## non-polar orthorhombic (Pbcn) HfO2 with Al on 3.12% of the cation sites and P on 3.12% of the cation sites, stress-free, one quasi-random Hf30AlPO64 cell
r²SCAN+rVV10 results
mean Al charge state from Bader partitioning, positive for electron loss: 2.61 e
mean Hf charge state from Bader partitioning, positive for electron loss: 2.74 e
mean P charge state from Bader partitioning, positive for electron loss: 3.69 e
mean O charge state from Bader partitioning, positive for electron loss: -1.38 e

## monoclinic Hf0.5Zr0.5O2 of space group P21/c doped with Al at a 6.25% cation-site fraction and F at a 3.12% anion-site fraction, fully relaxed, single Hf15Zr15Al2O62F2 SQS
r²SCAN+rVV10 results
mean Al charge state from Bader partitioning, positive for electron loss: 2.60 e
mean Hf charge state from Bader partitioning, positive for electron loss: 2.72 e
mean Zr charge state from Bader partitioning, positive for electron loss: 2.68 e
mean O charge state from Bader partitioning, positive for electron loss: -1.36 e
mean F charge state from Bader partitioning, positive for electron loss: -0.84 e